Calculated properties

Task: estimate the RPBE//r2SCAN+rVV10 result for the reaction NH2* → NH2(g) (desorption of a radical) at a surface C atom at a step's edge on H-precovered 4H-SiC(0001) surface with bilayer steps, bare only where the reaction needs open sites (H on an adjacent C, 2.62 nm² surface cell) (remark: not checked against measurements).
Answer: reaction energy for desorption 2.63 eV